Calculated properties

When K2UPuN4 (P2/m) is calculated with DFT (r2SCAN), the valence band edge splitting ΔE_v between spin channels is 0.70 eV and the energy of the other spin channel's band edge above the conduction band minimum is 0.11 eV.
We ran r²SCAN+U on the copper indium fluoride Cu₂InF₆ (Pnnm) and found that its copper 3d occupation number per atom is 9.5, its band center ε_3d − E_VBM of occupied Cu states is -2.90 eV, its indium 5s occupation number per atom is 0.4, its band center ε_5s − E_VBM of occupied In states is -8.31 eV, its indium 5p occupation number per atom is 0.5 and its band center ε_5p − E_VBM of occupied In states is -6.79 eV.
When 121Sb Mössbauer spectroscopy of europium cadmium antimonide EuCd₂Sb₂ (P3̄m1) is calculated with r²SCAN+rVV10, the Sb IS vs. InSb is 0.93 mm/s, the antimony nuclear quadrupole coupling e²Qq is 0.86 mm/s, the electric field gradient V_zz at Sb is -1.96 ×10²¹ V/m² and the EFG asymmetry parameter η at the Sb site is 0.00.
When C14H18CuMo4N10O13 (P-1) is calculated with r²SCAN+rVV10, the bulk modulus is 32 GPa.
We ran r²SCAN+rVV10 on intermetallic HfSnBi (P4/nmm) and found that its unscreened free-carrier plasma energy ħω_p is 4.49 eV, its smallest principal value of unscreened ħω_p is 2.87 eV, its ħω of the lowest plasmon is 14.59 eV, its solar-weighted absorptance of an optically thick sample is 48 %, its visible light transmission (VLT) through a 10 nm film is 22 % and its spectral extent of optical hyperbolicity is 0.00 eV.
When intermetallic HfGa (Cmcm) is calculated with DFT (r2SCAN), the real part of the dielectric function at 633 nm is 2.7 and the absorptive part ε_2 of the complex permittivity for 633 nm light is 15.
When Rb2NbPdS4 (Fddd) is calculated with hybrid DFT (HSE06), the calculated band gap is 1.06 eV.
When the rubidium sodium copper sulfide RbNa₂CuS₂ (I4/mmm) is calculated with r²SCAN+rVV10, the average volume per atom is 26.5 A^3/atom.
We ran DFT (r2SCAN) on HfZrInC (P-3m1) and found that its shortest Hf–C distance is 2.28 Å, its shortest Zr–C distance is 2.29 Å and its shortest Hf–In distance is 3.14 Å.
When intermetallic CaAu₈Ga₄ (I4/mmm) is calculated with DFT (r2SCAN), the ΔH_f is -0.28 eV atom⁻¹.
We ran hybrid DFT (HSE06) on LiTaCoGa (F-43m) and found that its calculated direct band gap is 2.01 eV, its calculated E_gap with SO coupling is 1.43 eV and its calculated direct band gap with SOC is 1.86 eV.
We ran hybrid DFT (HSE06) on SnAuAsTe₃ (P2₁/m) and found that its calculated band gap is 0.60 eV.
When Ni(UO₂)₂(AsO₄)₂·12H₂O (P1̄) is calculated with r²SCAN+U+rVV10, the nickel 3d occupation number per atom is 8.2, the band center ε_3d − E_VBM of occupied Ni states is -1.56 eV, the uranium 6d occupation number per atom is 1.7, the band center ε_6d − E_VBM of occupied U states is -3.43 eV, the uranium 5f occupation number per atom is 2.6 and the band center ε_5f − E_VBM of occupied U states is -1.86 eV.
When the hafnium tantalum germanide Hf₃Ta₂Ge₃ (P6₃/mcm) is calculated with DFT (r2SCAN), the reflectance (λ = 450 nm) is 50 %, the reflectance (λ = 550 nm) is 54 %, the reflectance (λ = 633 nm) is 54 % and the reflectance (λ = 650 nm) is 53 %.
When the strontium titanium nitride SrTi₄N₆ (Cmcm) is calculated with DFT (r2SCAN), the shortest Ti–N distance is 1.88 Å and the shortest Sr–N distance is 2.49 Å.
When the lithium manganese vanadium sulfide Li₃Mn₃VS₈ (R3̄m) is calculated with DFT (r2SCAN), the average volume per atom is 17.0 A^3/atom.
When the potassium tantalum arsenide K₇TaAs₄ (Pmn2₁) is calculated with r²SCAN+rVV10, the band center ε_4p − E_VBM of occupied As states is -1.09 eV.
We ran DFT (r2SCAN) on KRhIO6 (P312) and found that its O NQCC (absolute value) is 8.36 MHz and its highest O NQR frequency is 2.23 MHz.
When AlSnIrO6 (P-31c) is calculated with DFT (r2SCAN), the in-plane electron effective mass m*_ab is 3.2 mₑ and the m_e* along c is 31 mₑ.
When Rb₂TeSe₂ (Cmc2₁) is calculated with r²SCAN+rVV10, the elastic stiffness C11 is 37.8 GPa, the elastic stiffness C12 is 11.1 GPa, the elastic stiffness C13 is 9.5 GPa, the elastic stiffness C22 is 34.1 GPa, the elastic stiffness C23 is 9.8 GPa and the elastic stiffness C33 is 33.4 GPa.
We ran DFT (r2SCAN) on InCr₄GeC₂ (P6̄m2) and found that its Ge NQCC (absolute value) is 89.2 MHz, its highest Ge NQR frequency is 14.9 MHz, its electric field gradient V_zz at C is 0.12 ×10²¹ V/m² and its EFG asymmetry parameter η at the C site is 0.00.
We ran r²SCAN+rVV10 on the cesium thallium oxide CsTlO (C2/m) and found that its average volume per atom is 27.4 A^3/atom.
We ran DFT (r2SCAN) on CsBC₃ClF₉ (P2₁3) and found that its cesium 5p occupation number per atom is 6.0, its band center ε_5p − E_VBM of occupied Cs states is -5.32 eV, its boron 2p occupation number per atom is 2.1, its band center ε_2p − E_VBM of occupied B states is -3.13 eV, its carbon 2p occupation number per atom is 1.6 and its band center ε_2p − E_VBM of occupied C states is -6.60 eV.
When InTl₂At₃ (Immm) is calculated with r²SCAN+rVV10 shifted to the HSE06 gap, the refractive index for 589 nm light polarised parallel to the a-axis is 3.24, the n (E ∥ b, λ = 589 nm) is 3.30 and the n (E ∥ c, λ = 589 nm) is 3.24.